DFT results

KCa2Nb3O10 (space group P21/m) by r²SCAN -> mass per unit volume 4.20 g cm⁻³, E_compound − E_competing phases 10 meV/atom, E_coh 6.35 eV/atom
Sn₃Ac (space group No. 166) by r²SCAN -> mass per unit volume 8.11 g cm⁻³, E_coh 3.83 eV/atom, DOS(EF) 0.494 per eV per atom
BiLa₂TlO₇ (space group No. 91) by r²SCAN -> atomic volume 15 Å³ per atom
IrHfAs (space group No. 62), (112) slab by r²SCAN -> surface formation energy 1.3 J m⁻²
Cu₄Ac₃Ge₄ (space group No. 71) by r²SCAN -> mass per unit volume 8.55 g cm⁻³, E_compound − E_competing phases 90 meV/atom, E_coh 4.31 eV/atom, DOS(EF) 0.26 per eV per atom
Nb₄Ge₄Sb₃Te (space group No. 99) by r²SCAN -> calculated energy band gap 0.0 eV
CsNb3O8 (space group Pmmn), (001) surface by the study of adsorption in HSE06+D4 (starting from r2SCAN's structures) -> ΔE_ads(OH) at the HSE06-D4 level 2.50 eV
Be₂PN₃ (space group No. 44) by r2SCAN+rVV10 -> net spin moment 0.0 Bohr magnetons per atom
Mn2InN (space group P63/mmc), compare: mixture by GGA-PBEsol -> PBEsol equilibrium volume 12.31 Å³ per atom, E_f (PBEsol) -0.159 eV/atom, maximum atomic moment m_max at the PBEsol level 2.10 μB
Sn₂Ga₂In₂ZnHgAs₂P₆ (space group No. 1) by r2SCAN+rVV10 -> hydrogenic donor binding energy 4.3 meV, effective Bohr radius of a hydrogenic donor 118.6 Å, static permittivity εs in the screened Coulomb potential of a point charge 14.2
GeWSiN₄ (space group No. 160) by r²SCAN -> net spin moment 0.0 Bohr magnetons per atom
Sc₃KO₅ (space group No. 12) by r2SCAN+rVV10 -> atomic volume 14 Å³ per atom
3R-CuLaO₂ by r²SCAN -> elastic shear modulus 27 GPa, Young's modulus 75 GPa
bismuth metasilicate (space group No. 36) by r2SCAN+rVV10 -> enthalpy of formation -2.0 eV/atom
Ba4CuZn3Si19 (space group R3c), (10-10) surface by r²SCAN -> surface formation energy 0.9 J m⁻²
BiSb₃S₆ (space group No. 11) by r2SCAN+rVV10 -> enthalpy of formation -0.3 eV/atom
Ti₅W₄O₄₀P₇ (space group No. 1) by r2SCAN+U -> mass per unit volume 3.95 g cm⁻³, E_compound − E_competing phases 37 meV/atom
GaCo₃Ta₃Sb₂ (space group No. 44) by r²SCAN -> elastic shear modulus 95 GPa, Young's modulus 243 GPa
Zn₃Y₂N₄ (space group No. 11) by r²SCAN -> mass per unit volume 6.11 g cm⁻³, E_compound − E_competing phases 37 meV/atom, E_coh 4.42 eV/atom
W3IrB3 (space group Cmcm) by r2SCAN, with the LDA for the positron -> perfect-crystal positron annihilation lifetime 95 ps
ZnAlSe2 (space group P-3m1) by r2SCAN+rVV10 -> calculated minimum direct band gap 1.66 eV
W₉PoO₃₀ (space group No. 2) by r2SCAN+U -> atomic volume 13 Å³ per atom
Hg₆PbAs₂S₂F₆ (space group No. 156) by r²SCAN -> enthalpy of formation -1.1 eV/atom
Ta3C2S2 (space group P-3m1), (0001) surface by r²SCAN -> WF 6.0 eV
pyrochlore gadolinium stannate by r²SCAN -> elastic shear modulus 99 GPa, Young's modulus 251 GPa
Sc2ON (space group P63/mmc), (20-23) surface by r²SCAN -> surface formation energy 1.7 J m⁻²
GaW₃ (space group No. 129) by r²SCAN -> incompressibility 251 GPa
GaZn₃Ni₅As (space group No. 8) by RPBE (remark: relaxed again to a volume 9% larger than its try's) -> DFT-RPBE adsorption energy E_ads of H -0.30 eV
Cs2SnTe3 (space group P-1), (211) surface by r²SCAN -> surface formation energy 0.1 J m⁻²
InMoO4 (space group Cmmm) by r2SCAN+U -> atomic volume 12 Å³ per atom
SnAl₂ZnAs₄ (space group No. 82) by r2SCAN+rVV10 -> mass per unit volume 4.69 g cm⁻³, E_compound − E_competing phases 4 meV/atom, E_coh 3.53 eV/atom
PtCuBe2 (space group Fm-3m), (100) surface by r²SCAN -> WF 4.3 eV